DFT results

GeSi in C2/m by DFT (r2SCAN) => Ge RMS displacement per axis at 0 K 0.041 Å, Si RMS displacement per axis at 0 K 0.048 Å
wurtz-stannite Cu2MgSiS4, for T = 300 K by DFT (r2SCAN) => phonon frequency at which cumulative κ_lat reaches 50% of the total 37 1/cm, phonon frequency at which cumulative κ_lat reaches 90% of the total 68 1/cm
SrCrTeO6 in P-31c by DFT (r2SCAN) => E_hull 13 meV atom⁻¹, E_coh 4.79 eV/atom, calculated density 4.93 g/cm³, ΔEf with SOC -2.049 eV/atom
Li2ZrF6 in C2/c by DFT (r2SCAN) => high-frequency relative permittivity 2.42, ε_ionic 8.26, real part of the refractive index 1.55, birefringence Δn 0.049, R (below Eg) 0.047, high-frequency polarizability α∞ 6.99 Å³ per formula unit
Mg3InGaO6 in R3m, for T = 300 K by DFT (r2SCAN) => median group speed of heat-carrying modes in the direction of best heat conduction 2.7 km/s, κ-weighted median phonon lifetime for transport along the most conductive direction 12 ps
beta-MgMoO4 by DFT (r2SCAN) (remark: without LO-TO splitting) => top zone-centre optical mode 990 1/cm
La4O4S3 in Amm2 by DFT (r2SCAN) (remark: signs depend on the cell's orientation) => electro-optical coefficient r13 2.24 pm/V, electro-optical coefficient r33 1.57 pm/V, electro-optical coefficient r51 0.89 pm/V, electro-optical coefficient r23 -0.30 pm/V, electro-optical coefficient r42 -0.12 pm/V
CdTe in P6_422 by r²SCAN+rVV10 and r²SCAN => maximum longitudinal piezoelectric modulus e 0.00 C/m², highest longitudinal piezoelectric charge constant d 0.0 pC/N, largest piezoelectric shear constant d 15.9 pC/N, hydrostatic d coefficient magnitude 0.0 pC/N, maximum g33 over all directions 0.0 mV m/N, square of the maximum thickness-mode electromechanical coupling factor 0.0 %
FeGaF5 in Immm by r²SCAN+U and HSE06 (remark: has imaginary modes) => static εr 8.0
HfCo2Si2 in I4/mmm by DFT (r2SCAN) => Tc assuming an effective Coulomb repulsion μ* of 0.10 0.00 K, Tc assuming an effective Coulomb repulsion μ* of 0.16 0.00 K
TmCuB5O10 in Ibam by DFT (r2SCAN) => constant-volume specific heat capacity at 298 K 0.537 J/g·K
Cu3VTe3S in R3m by DFT (r2SCAN) => root mean square atomic displacement (S, ∥ c, 298 K) 0.098 Å, root mean square atomic displacement (S, ⊥ c, 298 K) 0.103 Å
AgMgRhF6 in P-31c by DFT (r2SCAN) => root mean square atomic displacement (F, ∥ c, 298 K) 0.145 Å, root mean square atomic displacement (F, ⊥ c, 298 K) 0.123 Å
Ag2BiO3 in Pnn2, electrons by r²SCAN + spin-orbit coupling (remark: The undoped crystal's own electrons and holes change the coefficient by 10 μV/K or more up to 10¹⁹ per cm³ at 900 K, and the second set's often at heavier doping and lower temperature too. Those values, of which some even have their sign reversed, hang on the gap, and on giving electrons and holes the same relaxation time. r2SCAN usually makes a gap too narrow. HSE06 gives these bands a gap of 1.50 eV) => Seebeck coefficient at 300 K and a carrier concentration of 1e+18 cm⁻³ -657 μV/K, Seebeck coefficient at 300 K and a carrier concentration of 1e+19 cm⁻³ -459 μV/K, Seebeck coefficient at 300 K and a carrier concentration of 1e+20 cm⁻³ -263 μV/K, Seebeck coefficient at 300 K and a carrier concentration of 1e+21 cm⁻³ -81 μV/K
MgHgSe2 in Pmn2_1, for T = 300 K by r²SCAN+rVV10 => κph 0.74 W/(m K), κL (isotopically pure) 0.75 W/(m K), lattice contribution to the thermal conductivity with 100 nm grains 0.63 W/(m K), phononic thermal diffusivity 0.52 mm²/s, CV 1.43 MJ/(m³ K), heat-capacity-weighted anharmonic phonon linewidth as a percentage of frequency 6.2
Ba2FeO3F in P4/nmm by r²SCAN+U => Ba RMS displacement per axis at 0 K 0.035 Å, Fe RMS displacement per axis at 0 K 0.039 Å, O RMS displacement per axis at 0 K 0.059 Å, F RMS displacement per axis at 0 K 0.075 Å